Simulation summary

La6In2N (Fm-3m) by r2SCAN -> lattice parameter a 10.30 Å
Ta2Ni3 (P4/nmm), substitutional niobium on the tantalum site (10-fold site), sublattice concentration 1/16 by HSE06 -> substitution energy E_sub 0.30 eV
Cu2Cr3AsS8 (R-3m), neutral As-on-Cr antisite, 28-atom cell by PBEsol -> average outward displacement of the defect's nearest neighbors 0.082 Å, maximum atomic displacement in the host lattice 0.105 Å
LaScNi2Si2, (11-20)-oriented slab, with a thickness of about 8 Å, orientation given in the ordered crystal's own axes by r2SCAN -> electronic density of states near the Fermi level (within about 0.2 eV) 0.492 states/eV per atom
Sr3Bi2O (Cmcm), (110) surface, 11.3 Å film by HSE06 (remark: doubtful) -> electronic density of states near the Fermi level (within about 0.2 eV) 0.121 states/eV per atom
ordered Cs2S0.5Se0.5 (R-3m), neutral cesium vacancy (10-fold site), 24-atom cell, chemical potentials of the pure elements by vdW-DF-cx (remark: doubtful: it includes the strain energy of another functional's geometry) -> energy of formation 2.75 eV
Sc8GeAs5 (I-4), substitutional antimony on the arsenic site (site 1 of 2), sublattice concentration 1/10 by r2SCAN -> substitution energy E_sub 1.06 eV
HfFe4Al8 (I4/mmm) by PBEsol+DMFT -> maximum long-time d-shell magnetic moment in the paramagnetic phase 0.868 μB, largest instantaneous d-shell magnetic moment 1.849 μB
KTlCl2 (P4/mmm) by DD-r2SCANH -> calculated max. energy gap near E_F 3.854 eV, calculated occupied-unoccupied gap 3.854 eV
Co2GaGe (110) (Fm-3m), t_film = 4.0 Å by PBEsol (remark: doubtful) -> magnetic moment 0.08 μB/atom
In2TiF6 (C2/m), substitutional chlorine on the fluorine site (site 1 of 2), sublattice concentration 1/18 by LDA -> calculated max. energy gap near E_F 1.538 eV, calculated occupied-unoccupied gap 1.538 eV
VPtSSe3 (Cm) by HSE12s -> maximum atom-resolved spin moment 1.391 μB
YGaCu2O4 (Imm2) by HSE06 -> calculated band gap 2.55 eV
Zr4N3O (Cmmm) by HSE06 -> ΔH_f -2.01 eV per atom
RuOsTe4 (P2/m), neutral ruthenium vacancy, 24-atom supercell by r2SCAN -> calculated occupied-unoccupied gap 0.000 eV
LaNb2Al4 (100) (I4/mmm), t_film = 3.5 Å by r2SCAN -> mean nearest-neighbor separation 2.678 Å, film thickness (nucleus to nucleus) 2.665 Å, separation of the closest pair of atoms 2.373 Å
ordered Mg0.5Zn0.5S (Pna21), substitutional selenium on the sulfur site (site 2 of 2), sublattice concentration 1/16 by GW (G0W0 from r2SCAN) -> calculated max. energy gap near E_F 4.428 eV, calculated occupied-unoccupied gap 4.428 eV
NiAuIn2, (11-20) film, about 8 Å thick, with Al for the outermost In by MGGAC -> workfunction 4.51 eV
Ba2Ir4CuSb3 (P-4m2) by r2SCAN -> atomic volume 22.0 Å³ per atom
TaTi2C3 (P-3m1) by optB88-vdW (remark: doubtful: it includes the strain energy of another functional's geometry) -> ΔH_f -0.97 eV per atom
LuScC3N6 (R3) by HSE06 -> bulk modulus B_0 79 GPa
CrPd8 (I4/mmm), (110) surface, 11.6 Å film by HSE06 (remark: not the ground state) -> calculated band gap 0.00 eV
Sn3AsTe2 (001) (C2/m), t_film = 19.7 Å by HISS+SOC -> electronic density of states near the Fermi level (within about 0.2 eV) 0.327 states/eV per atom
yttrium monocarbide (010) (C2/m), t_film = 8.7 Å by HSE06 -> electronic density of states near the Fermi level (within about 0.2 eV) 0.610 states/eV per atom
NiTa2O6 (P42/mnm), (100) surface, 7.1 Å film by r2SCAN -> CBM depth below vacuum 5.58 eV
In4Al4As5PSb2 (P1) by r2SCAN -> hole eff. mass (directional harmonic avg.) 0.175 m₀, enthalpy of mixing ΔH_mix from the Cm end members In2Al2P3Sb and In2Al2As3Sb 1.127 meV per atom
YAgAl (P31m), substitutional lead on the silver site (next to 6 Al and 3 Y), sublattice concentration 1/9 by r2SCAN+rVV10 -> substitution energy E_sub 0.70 eV
InSb5Se4Te5, neutral antisite indium on the tellurium sublattice (site 3 of 5) in a sheet, 30-atom cell, chemical potentials of the pure elements by optB88-vdW (remark: doubtful: it includes the strain energy of another functional's geometry) -> energy of formation 1.24 eV
Ti2Ga5 (P4/mbm), (100) surface, 18.1 Å film by PBEsol+D3(BJ)+SOC (remark: doubtful: it includes the strain energy of another functional's geometry) -> E_surf 2.34 J/m^2
ScHfCu (I4mm), neutral copper vacancy, 27-atom cell, chemical potentials of the pure elements by r2SCAN -> energy of formation 1.02 eV
thortveitite-type indium pyrosilicate, substitutional silver on the indium site, sublattice concentration 1/6 by r2SCAN+rVV10 -> net magnetic moment of the simulation cell (spin only) 2 μB, maximum atom-resolved spin moment 0.813 μB
Zr2CuAuIn2 (P-4m2) by r2SCAN -> atomic volume 21.3 Å³ per atom